First-principles data

- Pt/InAs(110) (single adatom, bare surface): rev-vdW-DF2 (remark: the same calculation in r2SCAN+rVV10 missed its lab check on barriers; the adatom is metastable, as it's lower once it enters or rearranges the surface; it may sink or react before it hops) hopping barrier in the direction with the second-lowest diffusion barrier 1.199 eV
- a single Pb adatom on bare NiSi(010), in the setting Pnma, whose b is the shortest axis: rev-vdW-DF2 (remark: the same calculation in r2SCAN+rVV10 missed its lab check on barriers; probably depends on the cell's size; the thin slab distorts; the surface is metastable, as it has a lower form) hopping barrier in the direction with the second-lowest diffusion barrier 0.580 eV